Simulation summary

Sc2Au6In [C2/m] by r2SCAN => DOS at EF 0.31 per eV per atom
tetragonal CaMnFeP2 [I-4m2, no. 119] by r2SCAN => DOS at EF 0.28 per eV per atom
monoclinic Y2AgSn [P21/m, no. 11] by r2SCAN => DOS at EF 0.42 per eV per atom
orthorhombic W2Mo3Si3 [Ibam, no. 72] by r2SCAN => DOS at EF 0.47 per eV per atom
WRu2Be [Fm-3m] by r2SCAN => DOS at EF 0.10 per eV per atom
orthorhombic Lu3Ir3Ga8 [Immm, no. 71] by r2SCAN => DOS at EF 0.41 per eV per atom
tetragonal Yb3Ag2 [P4/mbm, no. 127] by r2SCAN => DOS at EF 0.98 per eV per atom
orthorhombic Sc8FeSn2 [Immm, no. 71] by r2SCAN => DOS at EF 0.75 per eV per atom